{"compound": "La3Ni2S6", "space_group": "I4/mmm, #139", "system": "biaxial ε∥ = -1.2%, (001) plane", "method": "r2SCAN", "strain normal to the (001) plane [%]": 0.747}
{"compound": "bunsenite (nickel oxide)", "system": "biaxial ε∥ = +1.6%, (001) plane", "method": "rigid-ion Morse (force field)", "remark": "not the ground state", "energy relative to the unstrained cell [meV/atom]": 5.210, "mean in-plane stress, positive in tension [GPa]": 5.424}
{"compound": "Mg4PtRh", "space_group": "Cmmm, #65", "method": "PBEsol", "formation energy [eV per atom]": -0.49}
{"compound": "Ni12AlAgCu2", "space_group": "P-1, #2", "system": "biaxial ε∥ = +3%, (010) plane", "method": "PBEsol", "volume [Å³ per atom]": 11.3}
{"compound": "MnNi3Cu3", "space_group": "I4mm, #107", "method": "PBEsol", "volume [Å³ per atom]": 11.0}
{"compound": "Zn2Pd6B", "space_group": "Fm-3m, #225", "method": "PBEsol", "density of states within about 0.2 eV of the Fermi level [states/eV per atom]": 0.535, "shear modulus (Hill average) [GPa]": 52.33, "Young's modulus (Hill average) [GPa]": 143.2, "elastic constant C11 [GPa]": 229.5, "elastic constant C12 [GPa]": 156.9, "elastic constant C44 [GPa]": 66.90}
{"compound": "Ta3Nb2C5", "space_group": "Immm, #71", "system": "biaxial ε∥ = +2.25%, (010) plane", "method": "r2SCAN", "longest distance from Nb to its first shell of neighbours [Å]": 2.306, "strain normal to the (010) plane [%]": -0.722}
{"compound": "Y8Se3", "space_group": "R-3m", "method": "r2SCAN", "formation energy [eV per atom]": -1.05}